{"compound": "bixbyite In2O3", "system": "Mg-on-In substitution adjacent to a F-on-O substitution, charge +1, spin 1/2, on the In site with 6 O at a mean 2.18 Å, about C1 symmetry, nucleus: In with 6 O at 2.12 to 2.29 Å, 2.29 Å from the atom with the most spin", "method": "DD-PBE0 on HSE06 geometries", "remark": "the isotropic part lacks core polarization", "isotropic part of the ¹¹⁵In hyperfine interaction [MHz]": -52.0, "axial hyperfine parameter b for indium-115 (with A∥ = a + 2b) [MHz]": -2.28}
{"compound": "InGaZnO4", "space_group": "P2/m", "system": "Zn vacancy defect adjacent to an O vacancy defect, Ga and Zn ordered in rows, charge +1, spin 1/2, on the O site with 2 Ga and 2 Zn at a mean 1.99 Å, about C1 symmetry, nucleus: In with 6 O at 2.12 to 2.23 Å, 2.22 Å from the atom with the most spin", "method": "PBEsol on HSE06 geometries", "remark": "the isotropic part lacks core polarization", "isotropic part of the ¹¹⁵In hyperfine interaction [MHz]": -142, "axial hyperfine parameter b for indium-115 (with A∥ = a + 2b) [MHz]": 1.97}